Pd2Ni4Co6Fe3 (Cm) was studied in MACE-MPA-0 (machine-learned potential), where its incompressibility equals 177 GPa. A Co-for-Fe substitution (site 4 of 4) in NiFe15 (Pm-3m) (site fraction 1/30) was studied in DFT-r2SCAN, where its lattice parameter along the a axis equals 5.709 Å, its average bond length at the dopant site (8 nearest neighbors) equals 2.452 Å and its relative change in mean atomic volume equals -0.340 %. Within MACE-MPA-0 (machine-learned potential), ZnAgPdBa (R3m) (remark: without LO-TO splitting) is found to have a highest Γ-point phonon frequency of 148 cm⁻¹. ordered PbSbO2I0.5Cl0.5 (Amm2) was studied in DFT-PBEsol, where its static dielectric constant ε0 equals 30. A Mo-for-Ti substitution in NbTiSi2As2 (P4mm) (site fraction 1/4) was studied in vdW-DF2, where its DOS within ~0.4 eV of EF equals 0.294 states/eV per atom. Within AM05, a Cl-for-Se substitution in AgScSe2 (P-42_1m) (site fraction 1/16) (remark: doubtful: the run may have ended in a false, metastable or unconverged electronic or spin state) is found to have a total spin moment ms of the cell of 0.001 μB and a maximum site-projected spin moment of 0.000 μB. InCuRhNb (F-43m) was studied in r2SCAN+rVV10, where its V/N equals 16 Å³/atom. Pd3PtFe4 (Cmmm) was studied in BEEF-vdW, where its DOS within ~0.4 eV of EF equals 0.723 states/eV per atom, its spin polarization near EF equals -56.77 % and its maximum site-projected spin moment equals 2.896 μB. Within DFT-r2SCAN, a (111) film of Y2FeGa6 (about 15 Å thick (on the ordered crystal's own axes)) is found to have a WF of 4.3 eV. A Ca-for-Ba substitution in trigonal barium silicide (with 5.56% calcium) was studied in DFT-PBEsol, where its DOS within ~0.4 eV of EF equals 0.353 states/eV per atom. A Pt-for-Hf substitution in dihafnium silicide (Hf2Si) (I4/mcm) (site fraction 1/16) was studied in r2SCAN+SOC (remark: doubtful: it includes the strain energy of another functional's geometry), where its energy of substitution equals 0.8 eV. The (100) face of SrBa2Cl6 (Immm) (slab thickness = 10.1 Å) was studied in DFT-PBEsol, where its electron affinity (EA) equals 1.4 eV. Within PET-OMAD-S (machine-learned potential), the (010) face of Zn3Se2Te (Cc) (slab thickness = 12.3 Å) is found to have a surface energy σ of 0.3 J m-2. Within HISS, the (010) face of Ga6NiCo5 (Cmmm) (slab thickness = 12.0 Å) is found to have a DOS within ~0.2 eV of EF of 0.183 states/eV per atom, a spin polarization near EF of 24.35 % and a maximum site-projected spin moment of 1.807 μB. The (11-20) face of ordered Mg0.4Zn0.6Se0.8Te0.2 (R3m) (slab thickness = 4.1 Å) was studied in SOGGA, where its ionization energy equals 5.7 eV. Hg substituting for Ga (site 2 of 2) in Ga3BP4 (P-4m2) (1 in 12) was studied in DFT-r2SCAN, where its calculated HOMO-LUMO gap equals 0.000 eV. ordered In0.25Al0.75Sb0.75As0.25 (P1) was studied in PET-OMat-S (machine-learned potential), where its ΔHf equals -0.2 eV atom⁻¹. Within SevenNet-l3i5 (machine-learned potential), CaAgF3 (R3c) is found to have a ΔHf of -2.8 eV atom⁻¹. Within DFT-r2SCAN, Sc6RuTeSe (P-6) is found to have a DOS within ~0.4 eV of EF of 0.904 states/eV per atom and a ΔH_mix relative to Sc6RuSe2 (P-62m) and Sc6RuTe2 (P-62m) of 6.418 meV/atom. Within DFT-r2SCAN, the (10-10) face of alpha-uranyl oxide (P-3m1) (slab thickness = 16.3 Å) is found to have a surface energy σ of 0.7 J m-2. PdBaSiGe2 (I4mm) was studied in DFT-PBEsol, where its DOS within ~0.4 eV of EF equals 0.341 states/eV per atom. Within r2SCAN+SOC, a Ta-for-La substitution in Au5La (P6/mmm) (site fraction 1/6) is found to have a DOS within ~0.4 eV of EF of 0.487 states/eV per atom. The (10-11) face of 2H-elemental silicon (slab thickness 4.4 Å, H-passivated) was studied in DFT-PBEsol, where its surface energy referenced to the bulk and molecular H2 equals 0.310 J m-2. Within DFT-PBEsol, a neutral Ti vacancy (site 1 of 2) in HfTi4C5 (C2/m) (30-atom cell, from the pure elements) is found to have a defect formation enthalpy ΔHf of 9.2 eV.